DFT results

Crystal, Space group, Theory, Remark, "Energy of mixing ΔE_mix (reference states: Au3In2Sb2 and Ag3In2Sb2, both in space group C2/m) [meV per atom]"
Ag2AuIn2Sb2, P-1, SevenNet-l3i5 (machine-learned potential), doubtful: a label or description may not fit the structure that was computed, -5.872